Simulation summary

We ran AM05 on a (001) slab of La8PdSn2 (C2/m, #12) (12.9 Å thick layer) and found that its DOS within ~0.2 eV of EF is 1.101 states/eV per atom.
When a (110) slab of Sr2Sn2Bi (Cmmm, #65) (4.4 Å thick layer) is calculated with HISS, the DOS within ~0.2 eV of EF is 0.963 states/eV per atom.